clean Ru(0001) surface, reaction MoCl5 → MoCl4* + Cl* at a full inhibitor layer of trimethoxy(propyl)silane (bound by Si(nPr)(OMe)3 → SiC6H15O3* + ½ H2; 1.9 per nm²), less one molecule per cell,, 10 Pa gas pressure, 1.57 nm² cell by transition-state theory on rev-vdW-DF2//r2SCAN+rVV10 (remark: not checked against measurements; other bonds change too; with estimated vibrations) => log10 kr (reverse reaction, kr in s⁻¹) at 400 °C 7.6
(110)-oriented W with a (2×1) superstructure of O in threefold hollows (one O per two surface W atoms), reaction MoF6 → MoF5* + F*, 10 Pa gas pressure, 1.13 nm² cell by transition-state theory on r2SCAN+rVV10 (remark: this method missed its lab check on sticking probabilities; other bonds change too) => log10 kr (reverse reaction, kr in s⁻¹) at 250 °C 9.9
bare TiN(100), reaction RuO4 → RuO2* + O* + O* (in which further bonds part too), 1.16 nm² cell, gas at 10 Pa by transition-state theory on r2SCAN+rVV10 (remark: this method missed its lab check on sticking probabilities; a higher saddle may lie on the way; a structure isn't fully relaxed; other bonds change too) => log10 kr (reverse reaction, kr in s⁻¹) at 250 °C 4.0